First-principles data

- aluminium nitride (AlN), Sb-on-N substitution, charge +3, spin 3/2, about C3v symmetry, nucleus: Al with 4 N at 1.87 to 1.98 Å, 1 Sb at 2.54 Å and 3 Al at 2.55 Å, 2.54 Å from the atom with the most spin: PBEsol on HSE06 geometries (remark: the ground state is unsure; the isotropic part lacks core polarization) isotropic ²⁷Al hyperfine coupling a -6.68 MHz, axial ²⁷Al hyperfine coupling b (A∥ = a + 2b) 1.09 MHz